Simulation summary

Compound & Symmetry & Case & Theory & Density of states N(E) averaged over approximately EF ± 0.4 eV [states/eV per atom] \\
\hline
HfTa4Nb2C7 & P-1 & neutral Nb vacancy, 28-atom cell & MGGAC & 0.234 \\